First-principles data

(0001) hexagonal Cu3Sn surface (P63/mmc), 6.4 Å thick film / GGA-PBE (remark: doubtful) / mean density of states in a window of roughly ±0.2 eV centred on EF 0.415 states/eV per atom